First-principles data

compound  space group  method  electrons per atom (filled shells, Co 3d)  band centre from the Fermi level (filled shells, Co 3d) [eV]  electrons per atom (filled shells, Ga 4s)  band centre from the Fermi level (filled shells, Ga 4s) [eV]  electrons per atom (filled shells, Ga 4p)  band centre from the Fermi level (filled shells, Ga 4p) [eV]
Ga3CoCa3  C2/m  r2SCAN  7.8  -2.04  1.4  -6.09  2.9  -1.75